Pb3Si4Ge in Pm; r2SCAN+rVV10 (remark: doubtful: it includes the strain energy of another functional's geometry); formation energy referenced to the Pmm2 phases of Pb3Ge5 and Pb3Si5 11.10 meV per atom